{"formula": "cubic Rh", "sg": "Fm3̄m", "case": "crystal surface cut parallel to the (5 3 1̄) plane, unreconstructed (110) vicinal", "xc": "LDA on rescaled PBEsol geometries", "remark": "not checked against measurements", "surface energy [J/m2]": 3.21}
{"formula": "gas-phase oxidative addition Rh(MeCp) + CH4 → RhH(MeCp)(CH3)", "xc": "PW6B95-D3(BJ) on a saddle from the learned potential OrbMol-v2", "remark": "not checked against measurements; DFT didn't confirm this saddle", "transition-state electronic energy relative to the separated reactants (triplet path, step 1 of 2) [kJ/mol]": 246.8}
{"formula": "the first intermediate in the aqueous cleavage of the Si-N bond of Si(NH2)3-NH2 (a cluster model of silicon nitride) by OH⁻", "case": "1 further explicit water, etchant at 1 mol/L, associative path; at this point: adduct", "xc": "ωB97M-V/SMD//B3LYP-D4", "Si-N Wiberg bond order (bond to the leaving group)": 0.73, "intrinsic atomic orbital charge on the central Si [e]": 1.69, "intrinsic atomic orbital charge on the leaving N [e]": -1.06, "Si-O Wiberg bond order (new bond)": 0.50}
{"formula": "cubic AlOs", "sg": "Pm3̄m", "case": "isolated [110] wire in vacuum, 0.57 nm in diameter,, Al₄Os₄ per period, 8 atoms in total", "xc": "r²SCAN", "remark": "this method missed its lab check on elements' work functions; partly reconstructed from the ideal cut; counted from a Fermi level inside its gap", "work function [eV]": 4.33}
{"formula": "transition state in the aqueous cleavage of the Sn-O bond of SnF3-OSi(OH)3 (a cluster model of a silicate of Sn) by OH⁻", "case": "3 further explicit waters, etchant at 1 mol/L, hydrolysis; at this point: Sn-O breaks", "xc": "ωB97M-V/SMD//B3LYP-D4", "intrinsic atomic orbital charge on the central Sn [e]": 2.10, "intrinsic atomic orbital charge on the leaving O [e]": -0.93}
{"formula": "F diffusion along the Σ7 (321)[-111] symmetric tilt grain boundary in bcc Mo", "xc": "r²SCAN", "remark": "this method missed its lab check", "segregation energy from its most stable site in bulk Mo (negative if bound) [eV]": -2.69}
{"formula": "IrAl(110)/wz-AlN(0001)/IrAl(110) stack in short circuit", "case": "8 cation planes thick, CsCl-type IrAl strained to fit the film, abrupt single-domain model, polarized from bottom to top, with one N moved from the film's outermost layer into the electrode at the bottom interface, one per 83 Å², neutral cell", "xc": "r2SCAN+rVV10", "remark": "not checked against measurements; the electrode is strained by up to 5.8%; an electrode reconstructed; the defect may be spread over several sites", "number of electrons that the defect gives the top electrode's own atoms (Bader)": 0.23, "depth of the moved N past the electrode's first metal plane [Å]": 0.97}
{"formula": "reaction [Ba(H₂O)₉]²⁺ + H₃SiO₄⁻ ⇌ [Ba(H₃SiO₄)(H₂O)₈]⁺ + H₂O in aqueous solution", "case": "ligand, in any protonation state: silicate", "xc": "ωB97M-V/SMD//B3LYP-D4 with no outer waters", "remark": "this method missed its lab check; the method's mean absolute error on like measurements is 9.3 log units", "log10 of the binding constant at 25 °C": 3.3, "standard Gibbs energy of reaction at 25 °C [kJ/mol]": -19.0}
{"formula": "Hf interstitial in a-InGaZnO₄", "case": "EF = E_CBM − Eg/2", "xc": "r2SCAN+rVV10 on r2SCAN geometries", "remark": "not checked against measurements; a learned potential made the glass; the cell was lower at charge +3, which isn't counted", "most stable charge state [e]": 4}
{"formula": "ZrO₂ glass", "case": "reaction Zr-O + H2S → Zr-SH + H-O of one molecule with one Zr-O bond, one scissile bond of 2.23 Å picked for a low-energy TS, attacked Zr centre bearing 6 O, departing O bearing 4 Zr at 96°, 100° and 121° to the scissile bond", "xc": "r2SCAN on r2SCAN+rVV10 geometries", "remark": "the same calculation in r2SCAN+rVV10 missed its lab check on reaction energies; a learned potential made the glass; other bonds change too; the search is unsure in glasses with a metal; the attacked bond doesn't fully break", "reaction energy (from the free gas and the empty glass, negative if favourable) [eV]": 0.82}
{"formula": "amorphous SiO₂ with 4.1 OH/nm²", "case": "band of the O-H stretch of OH bonded to Si (2 modes per cell) at the reacting site before the step O-H* + SiMe3(NC4H8) → O-SiMe2(NC4H8)* + CH4, cell area 1.5 nm²", "xc": "r2SCAN+rVV10", "remark": "one small patch, and a learned potential made the glass", "mean length of the stretching bonds [Å]": 0.960, "Cartesian force constant between the bond's two atoms (along the bond) [eV/Å²]": 50.7}
{"formula": "As vacancy near the pseudomorphic In₀.₅Al₀.₅As/In₀.₅Ga₀.₅As(001) interface", "case": "at a depth of 5.1 Å in the In₀.₅Al₀.₅As from interface 1, with 2 Al + 2 In as nearest neighbors", "xc": "TASK", "remark": "one site in one model; one charge is only metastable; the defect moves or rebonds away from this site; not converged with the cell's size; the same calculation in HSE06 missed its lab check", "transition level above valence band of In0.5Ga0.5As (-1/-3) [eV]": 1.24}
{"formula": "wurtzite AlN", "sg": "P6₃mc", "case": "Hᵢ-Y_Al complex, charge -1, Cs symmetry, local vibrational mode: the 3rd highest of 3", "xc": "r²SCAN", "share of the mode's kinetic energy (on the defect's H)": 0.94, "angle of the motion from the c axis (for the defect's H) [degrees]": 7}
{"formula": "wurtzite GaN", "sg": "P6₃mc", "case": "Fe_Ga-Cd_Ga complex, charge -1, spin 5/2, about Cs symmetry, nucleus: Ga with 4 N at 1.94 to 1.95 Å, 3.17 Å from the atom with the most spin, mean of 2 alike, the higher in isotropic coupling's size of 2 such", "xc": "PBEsol on HSE06 geometries", "remark": "the isotropic part lacks core polarization", "isotropic ⁶⁹Ga hyperfine coupling a [MHz]": 10.2, "axial ⁶⁹Ga hyperfine coupling b (A∥ = a + 2b) [MHz]": 1.07}
{"formula": "gaseous Ir(chd)", "case": "name: (1,3-cyclohexadiene)iridium", "xc": "G0W0@ωB97X-D3(BJ)//ωB97X-D3(BJ)", "remark": "not checked against measurements", "binding energy of occupied level 13 (counted from the highest, with levels of like energy grouped) [eV]": 12.9, "binding energy of occupied level 14 (counted from the highest, with levels of like energy grouped) [eV]": 14.1, "binding energy of occupied level 15 (counted from the highest, with levels of like energy grouped) [eV]": 14.8, "binding energy of occupied level 16 (counted from the highest, with levels of like energy grouped) [eV]": 15.7, "binding energy of occupied level 17 (counted from the highest, with levels of like energy grouped) [eV]": 16.8, "binding energy of occupied level 18 (counted from the highest, with levels of like energy grouped) [eV]": 17.4}
{"formula": "amorphous In-Ga-Zn oxide (In:Ga:Zn = 1:4:1)", "case": "O atom (bonded to 2 Ga and 1 Zn; 3.82 Å from the defect) at an O vacancy (charge +2; the missing O was bonded to 2 Ga and 1 Zn; nearest metals Ga at 2.1 Å, Ga at 2.4 Å, Ga at 2.8 Å, Ga at 3.0 Å and Zn at 3.2 Å)", "xc": "HSE06 on r2SCAN geometries", "remark": "such values missed their lab check; a learned potential made the glass", "quadrupole coupling C_Q of ¹⁷O [MHz]": 4.91}
{"formula": "elementary step SiH₂Cl₂(ads) → SiH₂Cl(ads) + Cl(ads) on CsCl-structured RuSi(110) terminated by both Ru and Si, at CO precoverage of 6.2 nm⁻²", "case": "surface cell area 0.97 nm²", "xc": "RPBE//rev-vdW-DF2", "remark": "not checked against measurements; the surface itself rearranges", "reaction energy (each species adsorbed separately) [eV]": 0.03}
{"formula": "elementary step WF₆* → WF₅* + F* on tetragonal WSi₂(112) (Si termination) with N(CH₃)₂ pre-adsorbed at 3.2 per nm²", "case": "surface cell area 1.24 nm²", "xc": "r2SCAN+rVV10//rev-vdW-DF2", "remark": "the same calculation in rev-vdW-DF2 missed its lab check on clean surfaces' barriers; the clean surface's value is doubtful; it binds differently on the clean surface", "energy of the transition state less that on the clean surface, both relative to the gas [eV]": 0.29}
{"formula": "Ta2AlC", "sg": "P63/mmc", "case": "Zn on Ta's site", "xc": "optB86b-vdW on r2SCAN geometries", "remark": "not checked against measurements", "solution energy (against bulk Zn and bulk Ta) [eV]": 2.69}
{"formula": "reaction AlI3* → AlI2* + I* on Al-terminated θ-CuAl2(001) precovered with 2.2 Me-amd per nm²", "case": "1.83 nm² cell, Me-amd: N,N'-dimethylacetamidinate", "xc": "harmonic transition-state theory on optB88-vdW//rev-vdW-DF2", "remark": "the same calculation in rev-vdW-DF2 missed its lab check on clean surfaces' barriers; the layer rearranges into a higher form than its reference, and a lower one may exist; the layer has a lower arrangement that the search missed; may be too fast, as any rise to the separated fragments isn't counted", "log10 of the forward rate constant in s⁻¹ (200 °C)": 7.8, "log10 of the forward rate constant in s⁻¹ (300 °C)": 8.7, "log10 of the forward rate constant in s⁻¹ (400 °C)": 9.3}
{"formula": "4H-SiC(0001):OH, with a 1:1 ratio of OH to top-layer Si atoms", "case": "ordered monolayer of the silanetriol C12H12O3Si (O-H* + R-Si(OH)3 → O-Si(OH)2R* + H2O, R = biphenyl-4-yl), Γ = 4.88 molecules nm⁻², 2/cell", "xc": "rev-vdW-DF2", "remark": "on the hexagonally stacked one of this polytype's two terraces; the silanes aren't cross-linked; a packing that reacted further is lower, so the layer may not last", "mean number of bonds to the surface [per molecule]": 1, "mean bond length from the molecule's Si to the surface's O [Å]": 1.67}
{"formula": "an O vacancy near the interface of HfO2 on GaN(0001)", "case": "1.9 Å into the amorphous HfO2 from interface 2, the N face, (000-1), of GaN against HfO2, at a site bonded to 2 Hf", "xc": "HSE06", "remark": "one site in one model; one charge is only metastable; a nearby site is lower; a lower state of another sort isn't counted; includes a wider rearrangement of the stack; not converged with the cell's size; a lower structure may be missing; this method missed its lab check; includes rebonding", "mass-weighted displacement ΔQ between the charge states (+2/-1) [amu^½ Å]": 20.4}
{"formula": "amorphous Si3N4 with 4.3 F and 4.3 NH per nm²", "case": "etch step (*N)2(*NH)SiF + HF(g) + HF(g) → (*N)(*NH)SiF2 + *NH + HF(g) (HF breaking the Si-N back bond (to *N), with a second HF as the proton's relay), at the Si that starts bonded to F at 1.59, N at 1.69, N at 1.80 and N at 1.84 Å, whose 1.80 Å bond breaks, 1.16 nm² cell", "xc": "HSE06-D3(BJ)//r2SCAN+rVV10", "remark": "not checked against measurements; a better way to the gas may need less; a ligand bridges two atoms, which the equation doesn't show; its edge-sharing tetrahedra may be unusually reactive; one patch of a glass that a learned potential made; one site of one small amorphous model; the surface is metastable, as it has a lower form", "desorption energy of the gaseous product [eV]": 0.50}
{"formula": "the aqueous half-reaction [TiF3(OH)2]⁻ + e⁻ ⇌ [TiF3(OH)2]²⁻", "xc": "PBE0-D3(BJ)/SMD//B3LYP-D4 with no outer waters and a literature proton hydration energy", "remark": "the same calculation in ωB97M-V/SMD missed its lab check; the method's mean absolute error on like measurements is 0.38 V", "standard reduction potential vs SHE [V]": -1.55}
{"formula": "CCCHCC* dissociation into CCHCC* and C* on the Al/Ru-terminated RuAl(110) surface", "xc": "r2SCAN+rVV10//rev-vdW-DF2", "remark": "the same calculation in rev-vdW-DF2 missed its lab check; the slab's lower magnetic state isn't used", "activation barrier from the adsorbed reactant [eV]": 1.70}
{"formula": "hydrogen-passivated (2×1) reconstruction of the germanium (001) surface, outside the reaction site", "case": "reaction SiH2Cl2(g) → SiHCl2* + H* (dissociative adsorption; SiHCl2 goes to the Sn atom and H to the Ge atom) at the two atoms of one dimer (bare Ge and bare Sn), 2.56 nm² surface cell", "xc": "r2SCAN+rVV10", "remark": "not checked against measurements; one fragment hasn't reached its own site; other bonds change too; the product isn't quite the equation's", "reaction energy (from the separated reactants to the product) [eV]": -0.56}
{"formula": "bare ruthenium (0001) substrate", "case": "band of the antisymmetric deformation of CH3 bonded to N (the higher in wavenumber of 2 such; one mode per cell) at the reacting site after the step NMe2* → MeN=CH2* + H* (earlier: NMe2 is adsorbed alone), cell area 1.0 nm²", "xc": "PBEsol", "remark": "not checked against measurements; the product may have lower forms", "infrared intensity (per cell, field normal to the surface) [km/mol]": 4.2}
{"formula": "gaseous GaCl2(NiPr2)", "case": "name: dichloro(diisopropylamido)gallium", "xc": "ωB97M-V//ωB97X-D3(BJ)", "remark": "not checked against measurements; the ion is at best metastable", "adiabatic ionization energy [eV]": 7.87}
{"formula": "gaseous AlH3(NHMe2)", "case": "name: (dimethylamine)trihydridoaluminium", "xc": "G0W0@ωB97X-D3(BJ)//ωB97X-D3(BJ)", "binding energy of occupied level 1 (counted from the highest, with levels of like energy grouped) [eV]": 10.1}
{"formula": "Al(N(CH3)2)2(iPr-amd) adsorbed on Al-terminated NiAl(100)", "case": "iPr-amd: N,N'-diisopropylacetamidinate", "xc": "r2SCAN+rVV10//rev-vdW-DF2", "remark": "the same calculation in rev-vdW-DF2 missed its lab check on binding energies", "harmonic free energy of adsorption at 10 Pa (200 °C) [eV]": -1.37, "harmonic free energy of adsorption at 10 Pa (300 °C) [eV]": -0.97, "harmonic free energy of adsorption at 10 Pa (400 °C) [eV]": -0.57}
{"formula": "crystalline SnF₄", "sg": "I4/mmm", "case": "etch reaction SnF4(s) + 3 HCOOH(g) → SnF(HCOO)3(g) + 3 HF(g)", "xc": "r2SCAN+rVV10", "overall reaction energy per atom removed [eV]": 1.51}
{"formula": "Co(CH3C(O)CC(CH3)O) adsorbed on Co/Si-terminated CoSi2(110)", "xc": "rev-vdW-DF2", "longest Co-C bond length within the adsorbate [Å]": 2.30}